Formula	Space group	System	Functional	Remark	ΔEf [eV/atom]
Al5P2AsSb2	R3m	R3m order with 21% unlike pairs	PET-MAD-S 1.6 (machine-learned potential)	-	-0.45
Ni4Au3	I4/mmm	spins ferromagnetic	r²SCAN+rVV10	-	0.10
Mn2Ni3Au3	Pmmm	-	HSE06 hybrid DFT	doubtful	-0.28
Ba2IrAl	R3m	-	DFT-LDA	-	-0.34